Relaxed structures from a DFT study of these cases:
- Zn on Ga's site with added H near the interface of Al2O3 on GaN(0001)
- Zn on Ga's site near the interface of Al2O3 on GaN(0001)

They can include metastable forms and reference structures, such as a clean host or a free molecule. Learned potentials proposed many of the starting structures, and made any amorphous part.

A periodic cell (Al52Ga74H5N75O79Zn), relaxed in r2SCAN:
286
Lattice="11.4785 0 0 -0.4415 11.47 0 -0.3313 -0.3754 23.6772" pbc="T T T"
N 7.86 5.498 0.033
N 0.791 10.089 0.029
N 8.738 2.458 0.104
N 2.525 4.008 0.075
N 10.951 4.787 0.116
N 6.963 8.554 0.144
N 6.538 0.174 0.222
N 0.333 1.69 0.178
N 4.75 6.264 0.16
N 1.683 7.062 0.24
N 3.905 9.366 0.185
N 10.043 7.833 0.284
N 9.151 10.89 0.278
Ga 5.161 1.486 0.664
Ga 2.155 2.197 0.69
Ga 7.354 3.739 0.668
Ga 4.311 4.47 0.745
Ga 2.542 10.628 0.736
Ga 8.298 0.734 0.845
Ga 10.472 3.011 0.761
Ga 1.221 5.244 0.794
Ga 9.575 6.004 0.797
Ga 6.555 6.751 0.766
Ga 3.481 7.57 0.805
Ga 0.341 8.355 0.821
Ga 5.672 9.83 0.817
Ga 10.962 11.341 0.786
Ga 8.684 9.084 0.879
N 5.188 1.445 2.653
N 2.108 2.208 2.658
N 10.5 2.975 2.712
N 7.396 3.731 2.668
N 4.307 4.491 2.707
N 1.226 5.264 2.735
N 9.612 6.015 2.745
N 6.531 6.788 2.726
N 3.437 7.558 2.74
N 2.538 10.623 2.703
N 10.949 11.38 2.727
N 8.284 0.695 2.772
N 0.353 8.327 2.754
N 8.723 9.092 2.799
N 5.653 9.857 2.753
Ga 3.432 0.948 3.318
Ga 0.352 1.702 3.349
Ga 5.641 3.218 3.325
Ga 3.875 9.35 3.346
Ga 6.506 0.187 3.364
Ga 8.726 2.486 3.365
Ga 2.547 3.979 3.353
Ga 10.941 4.75 3.381
Ga 7.841 5.5 3.355
Ga 4.764 6.273 3.352
Ga 1.673 7.043 3.384
Ga 10.057 7.802 3.382
Ga 6.959 8.568 3.399
Ga 0.782 10.11 3.378
Ga 9.175 10.886 3.39
N 6.51 0.179 5.318
N 3.421 0.945 5.276
N 0.348 1.699 5.303
N 8.74 2.468 5.322
N 5.645 3.227 5.287
N 2.542 3.984 5.314
N 10.944 4.749 5.335
N 7.85 5.515 5.306
N 4.762 6.288 5.307
N 1.668 7.038 5.327
N 10.06 7.804 5.327
N 6.971 8.584 5.342
N 3.87 9.346 5.297
N 0.756 10.098 5.326
N 9.178 10.882 5.334
Ga 2.511 10.618 5.849
Ga 5.184 1.459 5.94
Ga 7.411 3.738 5.948
Ga 4.315 4.5 5.922
Ga 6.534 6.791 5.948
Ga 3.431 7.562 5.941
Ga 11.38 -0.073 5.993
Ga 8.286 0.68 5.96
Ga 2.101 2.202 5.965
Ga 10.51 2.964 5.977
Ga 1.225 5.26 5.985
Ga 9.612 6.024 5.963
Ga 0.341 8.307 5.99
Ga 8.753 9.092 5.969
Ga 5.64 9.857 5.951
H 3.784 11.008 7.479
N 2.847 10.723 7.793
N -0.092 -0.045 7.917
N 8.287 0.672 7.913
N 5.179 1.464 7.901
N 2.085 2.218 7.932
N 10.516 2.964 7.938
N 7.422 3.743 7.897
N 4.318 4.505 7.868
N 9.606 6.018 7.912
N 6.548 6.812 7.893
N 3.429 7.545 7.895
N 0.355 8.258 7.91
N 8.785 9.093 7.919
N 5.647 9.865 7.911
N 1.22 5.252 7.956
Ga 8.742 2.454 8.539
Ga 5.652 3.243 8.504
Ga 2.57 3.992 8.546
Ga 4.781 6.284 8.49
Ga 7.008 8.612 8.513
Ga 6.522 0.203 8.564
Ga 3.408 1.037 8.647
Ga 0.338 1.672 8.631
Ga 10.906 4.752 8.576
Ga 7.851 5.528 8.557
Ga 1.668 7.051 8.577
Ga 10.086 7.781 8.578
Ga 3.907 9.264 8.595
Ga 9.209 10.892 8.569
Zn 0.628 10.039 8.694
N 5.64 3.256 10.431
N 4.789 6.32 10.413
N 7.004 8.664 10.447
N 6.494 0.246 10.509
N 8.744 2.453 10.478
N 2.606 3.975 10.51
N 7.823 5.534 10.519
N 10.085 7.753 10.539
N 3.863 9.365 10.505
N 9.232 10.89 10.522
N 3.401 0.934 10.569
N 0.352 1.642 10.634
N 10.88 4.745 10.554
N 1.703 7.025 10.565
N 0.821 10.018 10.657
Ga 1.226 5.217 11.008
Ga 10.478 2.931 11.142
Ga 7.401 3.722 11.053
Ga 4.384 4.556 11.072
Ga 6.522 6.869 11.07
Ga 3.489 7.571 11.105
Ga 8.793 9.112 11.087
Ga 5.652 9.918 11.068
Ga 8.295 0.667 11.176
Ga 5.165 1.525 11.18
Ga 2.119 2.223 11.231
Ga 2.539 10.609 11.23
Ga 9.544 6.025 11.273
Ga 0.354 8.243 11.27
Ga -0.496 11.273 11.316
H 8.319 0.618 12.71
O 1.101 5.038 12.841
O 6.592 7.384 12.835
O 4.815 1.94 12.946
O 7.323 3.379 12.879
O 4.775 4.779 12.915
O 3.884 7.497 12.902
O 9.083 8.972 12.922
O 5.352 9.985 12.882
O 1.835 2.47 13.068
O 10.393 3.009 13.082
O 9.038 6.136 13.134
O -0.259 10.739 13.128
O 2.575 10.855 13.117
O 0.228 7.864 13.182
Al 5.608 3.317 13.745
Al 8.152 7.68 13.662
Al 0.498 3.607 13.8
Al 5.304 8.367 13.812
Al 8.73 2.903 13.887
Al 4.025 6.054 13.932
Al 0.837 6.386 13.945
Al 4.189 10.878 13.938
Al 10.575 9.219 14.075
Al 1.137 11.164 14.322
Al 2.822 2.429 14.563
O 8.646 1.333 14.754
O -0.295 5.238 14.827
O 2.424 6.2 14.772
Al 9.335 5.737 14.914
O 6.969 8.617 14.857
O 5.521 0.471 15.017
O 4.11 3.623 15
O 4.259 9.41 14.976
O 5.088 6.848 15.066
O 9.646 7.625 15.106
O 0.411 0.806 15.185
O 6.642 2.982 15.232
O 8.977 4.015 15.189
O 0.72 9.65 15.246
O 9.44 10.246 15.23
O 3.02 0.778 15.252
Al 10.139 0.504 15.372
O 1.338 3.174 15.381
Al 7.013 1.176 15.593
O 7.53 5.939 15.656
Al 7.956 9.641 15.95
Al 6.504 7.315 16.131
Al 7.46 4.222 16.294
Al 4.485 0.848 16.503
Al 2.413 6.494 16.519
Al 0.611 1.976 16.646
Al -0.165 5.054 16.63
O 7.243 11.094 16.56
Al 4.347 3.975 16.732
Al 4.067 9.158 16.665
O 10.313 1.43 16.855
O 0.742 6.479 16.917
O 2.578 8.221 16.853
Al 0.979 9.124 16.899
O 9.728 5.826 16.966
Al 9.623 7.611 17.02
O 7.97 8.271 17.089
O 6.137 1.445 17.209
O 3.809 2.382 17.284
O 5.923 4.533 17.375
O 3.232 5.224 17.423
O 5.325 8.055 17.351
O 10.772 8.902 17.439
O -0.038 3.548 17.519
O 3.968 10.756 17.459
O 8.497 3.822 17.779
Al 9.555 2.462 18.034
Al 7.137 0.374 18.081
O 1.499 1.403 18.128
O 1.557 9.868 18.483
Al 9.058 5.364 18.699
O 8.482 1.194 18.766
Al 3.293 2.329 18.973
O 9.697 7.229 19.008
Al 5.068 7.68 19.066
Al 10.262 9.302 19.12
Al 1.523 -0.013 19.215
Al 5.89 4.644 19.204
O 2.126 3.685 19.348
O 8.672 10.125 19.349
O 5.897 10.798 19.251
O -0.638 11.02 19.313
Al 0.302 3.468 19.392
Al 2.923 5.325 19.376
O 4.645 6.016 19.43
O 3.743 8.816 19.424
Al 4.083 10.658 19.358
O 10.554 2.197 19.514
O 10.7 4.961 19.46
O 1.673 6.648 19.464
O 3.391 0.611 19.601
Al 9.852 0.501 19.678
O 4.802 3.277 19.671
O 7.533 5.214 19.707
Al 1.941 8.451 19.652
Al -0.195 6.669 19.816
O 6.497 8.096 19.935
Al 7.105 9.691 19.863
O 0.113 8.508 20.08
O 1.575 -0.273 21.139
O 6.726 2.085 21.339
O 0.532 3.622 21.313
O 3.039 5.139 21.302
O 3.974 10.626 21.323
O 9.315 0.629 21.411
O 3.399 2.29 21.549
O 5.804 4.773 21.527
O 2.037 8.656 21.471
Al 5.235 2.942 21.552
O 8.957 3.858 21.577
Al 7.6 5.133 21.648
O 10.785 6.323 21.558
O 7.233 9.761 21.633
Al 3.162 0.462 21.674
O 8.019 6.922 21.723
O 4.826 7.646 21.741
O 10.018 9.265 21.733
Al 0.471 9.595 21.76
Al 8.342 2.133 21.892
Al 2.231 3.646 21.866
Al 10.603 4.522 21.91
Al 6.629 8.07 21.884
Al 4.476 5.898 21.975
Al 3.663 9.008 22.008
Al 9.626 7.528 22.137
Al 8.756 10.478 22.139
H -0.021 1.296 22.834
H 6.244 -0.23 22.878
H 1.347 6.71 22.897
N 3.091 0.513 23.647
N 5.259 2.868 23.643

A periodic cell (Al52Ga74H5N75O79Zn, charge +1, net moment 1 μB), relaxed in r2SCAN:
286
Lattice="11.4785 0 0 -0.4415 11.47 0 -0.3313 -0.3754 23.6772" pbc="T T T"
N 7.863 5.508 0.034
N 0.795 10.097 0.029
N 8.738 2.47 0.096
N 2.528 4.017 0.067
N 10.954 4.799 0.107
N 6.963 8.562 0.143
N 6.537 0.181 0.217
N 0.336 1.698 0.177
N 4.751 6.273 0.162
N 1.686 7.072 0.243
N 3.906 9.373 0.182
N 10.048 7.843 0.285
N 9.154 10.9 0.277
Ga 5.158 1.494 0.657
Ga 2.162 2.205 0.678
Ga 10.473 3.024 0.743
Ga 7.354 3.749 0.658
Ga 4.312 4.478 0.737
Ga 2.546 10.636 0.73
Ga 8.296 0.746 0.827
Ga 1.224 5.253 0.783
Ga 9.578 6.015 0.788
Ga 6.556 6.759 0.76
Ga 3.483 7.582 0.805
Ga 0.345 8.367 0.821
Ga 5.67 9.837 0.812
Ga 10.968 11.347 0.781
Ga 8.684 9.091 0.867
N 5.184 1.451 2.652
N 2.119 2.213 2.651
N 10.5 2.99 2.698
N 7.397 3.74 2.664
N 4.31 4.499 2.703
N 1.232 5.272 2.73
N 9.616 6.027 2.742
N 6.533 6.795 2.723
N 3.442 7.57 2.745
N 2.542 10.629 2.7
N 10.955 11.387 2.73
N 8.281 0.708 2.756
N 0.36 8.34 2.76
N 8.725 9.095 2.79
N 5.652 9.864 2.752
Ga 3.433 0.944 3.328
Ga 0.358 1.723 3.318
Ga 5.644 3.222 3.32
Ga 2.553 3.983 3.345
Ga 7.846 5.507 3.348
Ga 4.768 6.279 3.346
Ga 6.506 0.195 3.352
Ga 8.73 2.496 3.351
Ga 10.945 4.762 3.371
Ga 1.679 7.051 3.383
Ga 10.065 7.813 3.377
Ga 6.961 8.575 3.391
Ga 3.873 9.363 3.36
Ga 0.8 10.12 3.392
Ga 9.167 10.893 3.357
N 6.512 0.19 5.303
N 3.422 0.94 5.288
N 0.35 1.734 5.272
N 8.744 2.479 5.311
N 5.647 3.228 5.283
N 2.546 3.987 5.306
N 10.947 4.766 5.327
N 7.857 5.523 5.302
N 4.767 6.293 5.302
N 1.673 7.047 5.33
N 10.07 7.819 5.327
N 6.974 8.592 5.335
N 3.871 9.358 5.311
N 0.774 10.125 5.347
N 9.157 10.889 5.301
Ga 11.356 -0.037 5.869
Ga 8.277 0.695 5.945
Ga 5.179 1.454 5.943
Ga 7.409 3.747 5.942
Ga 4.319 4.504 5.918
Ga 6.537 6.801 5.941
Ga 3.438 7.571 5.946
Ga 5.64 9.875 5.944
Ga 2.106 2.205 5.96
Ga 10.507 2.986 5.965
Ga 1.231 5.264 5.976
Ga 9.616 6.04 5.963
Ga 0.351 8.33 5.995
Ga 8.754 9.101 5.958
Ga 2.546 10.634 5.979
N 11.242 0.085 7.817
N 8.279 0.683 7.898
N 5.179 1.457 7.888
N 2.107 2.182 7.924
N 10.515 2.98 7.926
N 7.422 3.743 7.889
N 4.326 4.507 7.861
N 1.235 5.216 7.946
N 9.611 6.027 7.911
N 6.559 6.812 7.885
N 3.448 7.563 7.896
N 0.363 8.22 7.92
N 8.797 9.093 7.91
N 5.683 9.877 7.89
N 2.625 10.629 7.901
H 0.03 10.864 8.033
Ga 6.513 0.209 8.549
Ga 8.743 2.458 8.535
Ga 5.65 3.231 8.499
Ga 2.596 3.954 8.545
Ga 4.791 6.291 8.487
Ga 7.015 8.605 8.511
Ga 3.937 9.353 8.531
Ga 3.434 0.909 8.594
Ga 0.356 1.738 8.636
Ga 10.909 4.761 8.58
Ga 7.858 5.524 8.557
Ga 1.703 6.988 8.569
Ga 10.099 7.785 8.596
Ga 9.145 10.883 8.577
Zn 1.193 9.708 8.854
N 5.65 3.25 10.42
N 4.805 6.313 10.406
N 7.019 8.66 10.439
N 6.508 0.244 10.493
N 3.416 0.913 10.548
N 8.756 2.446 10.47
N 2.62 3.961 10.504
N 7.833 5.527 10.515
N 10.095 7.743 10.548
N 3.881 9.368 10.477
N 9.247 10.882 10.51
N 0.364 1.631 10.617
N 10.892 4.737 10.551
N 1.718 7.011 10.559
N 0.849 9.98 10.726
Ga 1.241 5.202 11.014
Ga 10.486 2.923 11.149
Ga 7.407 3.716 11.051
Ga 4.395 4.551 11.071
Ga 6.533 6.865 11.075
Ga 3.509 7.579 11.088
Ga 8.802 9.106 11.098
Ga 5.662 9.917 11.06
Ga 8.3 0.666 11.176
Ga 5.167 1.519 11.168
Ga 2.143 2.203 11.222
Ga 9.55 6.014 11.284
Ga 0.356 8.208 11.315
Ga 2.578 10.61 11.271
Ga -0.481 11.259 11.31
H 8.34 0.59 12.707
O 1.11 5.031 12.841
O 6.616 7.389 12.831
O 4.82 1.942 12.931
O 7.332 3.369 12.869
O 4.791 4.78 12.906
O 3.906 7.504 12.885
O 9.103 8.974 12.923
O 5.367 9.99 12.873
O 1.84 2.455 13.055
O 10.399 3.004 13.077
O 9.053 6.132 13.134
O -0.247 10.748 13.125
O 2.595 10.854 13.138
O 0.238 7.849 13.2
Al 5.614 3.312 13.742
Al 8.172 7.682 13.672
Al 0.506 3.598 13.799
Al 5.325 8.372 13.81
Al 8.732 2.906 13.891
Al 4.046 6.061 13.919
Al 4.212 10.88 13.944
Al 0.852 6.373 13.961
Al 10.588 9.226 14.092
Al 1.149 11.169 14.337
Al 2.832 2.424 14.553
O 8.653 1.33 14.745
O -0.285 5.227 14.827
O 2.449 6.196 14.761
Al 9.349 5.736 14.92
O 6.983 8.624 14.853
O 5.53 0.485 15.014
O 4.123 3.615 14.99
O 4.287 9.414 14.975
O 5.105 6.853 15.056
O 9.65 7.629 15.103
O 0.419 0.805 15.196
O 6.657 2.986 15.222
O 8.984 4.017 15.188
O 0.72 9.644 15.241
O 9.448 10.255 15.232
O 3.026 0.779 15.255
Al 10.147 0.514 15.377
O 1.354 3.17 15.368
Al 7.024 1.182 15.593
O 7.544 5.947 15.654
Al 7.963 9.649 15.951
Al 6.515 7.322 16.131
Al 7.464 4.229 16.289
Al 4.492 0.858 16.503
Al 2.437 6.509 16.506
Al 0.622 1.993 16.648
Al -0.142 5.078 16.633
O 7.248 11.103 16.56
Al 4.346 3.98 16.723
Al 4.085 9.17 16.665
O 10.317 1.466 16.845
O 2.601 8.232 16.844
O 0.752 6.528 16.864
Al 0.984 9.102 16.892
O 9.744 5.832 16.965
Al 9.625 7.617 17.022
O 7.975 8.278 17.089
O 6.145 1.457 17.206
O 3.812 2.389 17.281
O 5.336 8.059 17.349
O 5.923 4.541 17.362
O 3.228 5.227 17.416
O 10.773 8.908 17.435
O 0.007 3.577 17.52
O 3.98 10.766 17.458
O 8.499 3.834 17.777
Al 9.541 2.467 18.037
Al 7.136 0.38 18.08
O 1.509 1.416 18.134
O 1.56 9.866 18.474
Al 9.062 5.372 18.699
O 8.483 1.196 18.767
Al 3.291 2.332 18.966
O 9.698 7.231 19.006
Al 5.074 7.686 19.063
Al 10.27 9.316 19.113
Al 1.531 -0.011 19.206
Al 5.891 4.649 19.189
O 5.903 10.803 19.252
O -0.631 11.033 19.303
Al 0.308 3.475 19.387
O 2.135 3.692 19.362
Al 2.925 5.335 19.371
O 4.647 6.021 19.424
O 1.668 6.655 19.447
O 3.748 8.821 19.425
O 8.681 10.132 19.357
Al 4.09 10.663 19.357
O 10.554 2.209 19.504
O 10.701 4.967 19.47
O 3.396 0.615 19.601
Al 1.943 8.457 19.648
Al 9.859 0.509 19.677
O 4.807 3.283 19.665
O 7.53 5.223 19.703
Al -0.196 6.679 19.819
O 6.501 8.102 19.936
Al 7.111 9.697 19.862
O 0.113 8.518 20.08
O 1.579 -0.271 21.135
O 6.725 2.088 21.339
O 0.532 3.622 21.312
O 3.038 5.155 21.301
O 3.979 10.632 21.324
O 9.323 0.64 21.411
O 3.405 2.297 21.549
Al 5.236 2.949 21.537
O 5.804 4.779 21.532
O 2.039 8.657 21.47
O 8.956 3.868 21.573
Al 7.599 5.142 21.637
O 10.792 6.335 21.561
O 7.237 9.768 21.634
Al 3.166 0.468 21.663
O 8.023 6.929 21.725
O 4.831 7.652 21.742
O 10.025 9.274 21.739
Al 2.234 3.654 21.849
Al 0.474 9.6 21.754
Al 8.344 2.143 21.881
Al 10.604 4.532 21.893
Al 6.631 8.077 21.878
Al 4.477 5.906 21.971
Al 3.665 9.012 22
Al 9.63 7.538 22.134
Al 8.762 10.487 22.133
H -0.016 1.3 22.832
H 6.235 -0.224 22.873
H 1.352 6.725 22.899
N 3.093 0.519 23.642
N 5.26 2.874 23.644

A periodic cell (Al52Ga74H5N75O79Zn, charge +2), relaxed in r2SCAN:
286
Lattice="11.4785 0 0 -0.4415 11.47 0 -0.3313 -0.3754 23.6772" pbc="T T T"
N 7.86 5.509 0.038
N 0.793 10.098 0.031
N 8.735 2.473 0.098
N 2.525 4.017 0.063
N 10.95 4.801 0.102
N 6.962 8.563 0.145
N 6.534 0.183 0.217
N 0.333 1.7 0.175
N 4.749 6.274 0.162
N 1.684 7.074 0.242
N 3.904 9.374 0.18
N 10.044 7.845 0.287
N 9.151 10.902 0.277
Ga 5.153 1.495 0.654
Ga 2.158 2.207 0.672
Ga 10.47 3.027 0.738
Ga 7.349 3.752 0.656
Ga 4.306 4.481 0.732
Ga 2.542 10.637 0.725
Ga 8.293 0.749 0.824
Ga 1.22 5.254 0.775
Ga 9.576 6.018 0.784
Ga 6.552 6.762 0.758
Ga 3.48 7.584 0.8
Ga 0.342 8.369 0.817
Ga 5.666 9.839 0.808
Ga 10.965 11.349 0.777
Ga 8.681 9.095 0.865
N 2.118 2.212 2.649
N 5.183 1.45 2.652
N 10.499 2.991 2.696
N 7.396 3.74 2.665
N 4.309 4.498 2.701
N 1.231 5.272 2.727
N 9.616 6.027 2.741
N 6.533 6.795 2.724
N 3.441 7.569 2.744
N 2.542 10.628 2.699
N 10.955 11.387 2.729
N 8.28 0.708 2.755
N 0.36 8.339 2.76
N 8.724 9.096 2.791
N 5.651 9.863 2.751
Ga 3.432 0.942 3.326
Ga 0.357 1.722 3.317
Ga 8.731 2.495 3.349
Ga 5.643 3.22 3.318
Ga 2.552 3.981 3.342
Ga 7.848 5.506 3.346
Ga 4.768 6.277 3.344
Ga 6.506 0.195 3.35
Ga 10.946 4.761 3.369
Ga 1.678 7.049 3.381
Ga 10.065 7.812 3.375
Ga 6.961 8.574 3.389
Ga 3.873 9.362 3.358
Ga 0.8 10.119 3.39
Ga 9.168 10.893 3.355
N 6.512 0.189 5.301
N 3.421 0.939 5.286
N 0.35 1.733 5.271
N 8.744 2.479 5.309
N 5.647 3.227 5.281
N 2.546 3.985 5.304
N 10.947 4.765 5.325
N 7.857 5.523 5.3
N 4.767 6.292 5.3
N 1.673 7.046 5.33
N 10.071 7.818 5.326
N 6.975 8.591 5.334
N 3.872 9.357 5.31
N 0.774 10.124 5.346
N 9.158 10.889 5.3
Ga 11.356 -0.037 5.871
Ga 8.276 0.695 5.945
Ga 5.178 1.454 5.941
Ga 7.408 3.747 5.941
Ga 4.317 4.504 5.917
Ga 6.536 6.801 5.941
Ga 3.437 7.571 5.946
Ga 5.639 9.875 5.944
Ga 2.105 2.204 5.961
Ga 10.507 2.986 5.966
Ga 1.23 5.263 5.977
Ga 9.616 6.041 5.963
Ga 0.35 8.33 5.996
Ga 8.753 9.102 5.958
Ga 2.545 10.634 5.978
N 11.244 0.082 7.818
N 8.28 0.681 7.896
N 5.18 1.454 7.885
N 2.109 2.179 7.923
N 10.517 2.978 7.925
N 7.425 3.741 7.887
N 4.327 4.504 7.859
N 1.237 5.213 7.945
N 9.614 6.024 7.911
N 6.561 6.809 7.883
N 3.45 7.56 7.895
N 0.367 8.215 7.921
N 8.8 9.091 7.909
N 5.685 9.874 7.889
N 2.629 10.625 7.9
H 0.029 10.86 8.041
Ga 6.515 0.207 8.549
Ga 8.746 2.456 8.537
Ga 5.653 3.227 8.499
Ga 2.598 3.95 8.548
Ga 4.795 6.286 8.489
Ga 7.019 8.601 8.513
Ga 3.941 9.348 8.533
Ga 3.437 0.905 8.596
Ga 0.357 1.735 8.64
Ga 10.912 4.757 8.584
Ga 7.861 5.521 8.559
Ga 1.707 6.983 8.573
Ga 10.102 7.782 8.6
Ga 9.148 10.882 8.579
Zn 1.199 9.703 8.855
N 5.653 3.248 10.416
N 4.808 6.31 10.405
N 7.022 8.658 10.438
N 6.512 0.241 10.49
N 3.418 0.91 10.547
N 8.759 2.441 10.47
N 2.623 3.959 10.503
N 7.836 5.524 10.514
N 10.098 7.74 10.549
N 3.883 9.365 10.475
N 9.251 10.878 10.51
N 0.367 1.628 10.617
N 10.894 4.735 10.551
N 1.721 7.008 10.558
N 0.851 9.976 10.727
Ga 1.242 5.2 11.02
Ga 7.409 3.714 11.054
Ga 4.396 4.548 11.076
Ga 6.535 6.863 11.082
Ga 3.51 7.577 11.094
Ga 8.803 9.106 11.105
Ga 5.663 9.916 11.066
Ga 8.3 0.665 11.179
Ga 5.167 1.518 11.17
Ga 2.144 2.202 11.229
Ga 10.488 2.922 11.156
Ga 9.551 6.012 11.294
Ga 0.358 8.206 11.324
Ga 2.579 10.608 11.278
Ga -0.48 11.26 11.316
H 8.349 0.572 12.709
O 1.112 5.032 12.843
O 6.621 7.391 12.832
O 4.82 1.944 12.926
O 7.334 3.363 12.866
O 4.8 4.781 12.903
O 3.913 7.502 12.885
O 9.108 8.97 12.924
O 5.367 9.99 12.873
O 1.841 2.456 13.054
O 10.399 3.004 13.076
O 9.056 6.13 13.135
O -0.241 10.747 13.124
O 2.597 10.849 13.137
O 0.242 7.846 13.2
Al 5.616 3.31 13.745
Al 8.176 7.68 13.681
Al 0.504 3.601 13.805
Al 5.33 8.373 13.816
Al 8.732 2.907 13.896
Al 4.053 6.059 13.921
Al 4.212 10.88 13.948
Al 0.857 6.372 13.969
Al 10.591 9.222 14.103
Al 1.153 11.167 14.347
Al 2.832 2.422 14.555
O 8.655 1.327 14.74
O -0.28 5.222 14.828
O 2.457 6.193 14.759
Al 9.354 5.735 14.925
O 6.986 8.626 14.853
O 5.532 0.49 15.01
O 4.125 3.615 14.985
O 4.292 9.416 14.976
O 5.11 6.854 15.057
O 9.652 7.63 15.102
O 0.422 0.8 15.204
O 3.03 0.773 15.249
O 6.663 2.987 15.218
O 8.986 4.018 15.191
O 0.718 9.636 15.24
O 9.449 10.257 15.231
Al 10.148 0.517 15.382
O 1.357 3.167 15.367
Al 7.027 1.182 15.592
O 7.549 5.951 15.653
Al 7.964 9.653 15.952
Al 6.518 7.324 16.135
Al 7.464 4.232 16.288
Al 4.496 0.859 16.502
Al 2.445 6.516 16.502
Al -0.132 5.091 16.636
O 7.251 11.106 16.561
Al 0.623 2.003 16.653
Al 4.341 3.982 16.72
Al 4.09 9.175 16.667
O 10.316 1.487 16.841
O 0.753 6.556 16.839
O 2.611 8.235 16.845
Al 0.982 9.083 16.891
O 9.75 5.833 16.966
Al 9.624 7.618 17.025
O 7.974 8.281 17.09
O 6.145 1.461 17.204
O 3.809 2.39 17.273
O 5.919 4.545 17.354
O 3.22 5.226 17.417
O 5.338 8.061 17.351
O 10.768 8.911 17.435
O 0.029 3.594 17.524
O 3.982 10.77 17.46
O 8.495 3.84 17.778
Al 9.527 2.468 18.041
Al 7.131 0.381 18.08
O 1.513 1.425 18.139
O 1.556 9.862 18.472
Al 9.059 5.375 18.701
O 8.478 1.194 18.77
Al 3.278 2.329 18.955
O 9.695 7.228 19.007
Al 5.072 7.687 19.064
Al 10.271 9.325 19.11
Al 1.531 -0.013 19.203
Al 5.886 4.65 19.179
O 5.902 10.804 19.253
O -0.632 11.04 19.298
Al 0.306 3.476 19.387
O 2.135 3.692 19.377
Al 2.921 5.337 19.37
O 4.643 6.022 19.426
O 1.659 6.656 19.441
O 3.747 8.822 19.433
O 8.683 10.135 19.368
Al 4.09 10.664 19.358
O 10.548 2.213 19.5
O 10.693 4.965 19.486
O 3.394 0.615 19.603
Al 1.94 8.458 19.647
Al 9.859 0.513 19.679
O 4.805 3.283 19.66
O 7.524 5.224 19.701
Al -0.202 6.683 19.823
O 6.499 8.103 19.939
Al 7.11 9.698 19.863
O 0.108 8.523 20.082
O 1.576 -0.271 21.135
O 6.717 2.082 21.346
O 0.526 3.616 21.316
O 3.031 5.161 21.303
O 3.979 10.634 21.327
O 9.323 0.645 21.414
Al 5.229 2.95 21.521
O 5.8 4.776 21.538
O 2.035 8.654 21.471
O 3.408 2.297 21.554
O 8.947 3.869 21.575
Al 7.593 5.143 21.627
O 10.792 6.34 21.567
O 7.233 9.77 21.637
Al 3.165 0.468 21.654
O 8.019 6.929 21.729
O 4.83 7.652 21.746
O 10.023 9.277 21.748
Al 0.471 9.599 21.749
Al 2.231 3.654 21.835
Al 8.339 2.144 21.877
Al 10.599 4.534 21.878
Al 6.629 8.078 21.873
Al 4.475 5.907 21.965
Al 3.663 9.012 21.992
Al 9.626 7.541 22.133
Al 8.758 10.49 22.128
H -0.02 1.303 22.831
H 6.231 -0.221 22.872
H 1.349 6.728 22.898
N 3.09 0.519 23.643
N 5.259 2.874 23.648
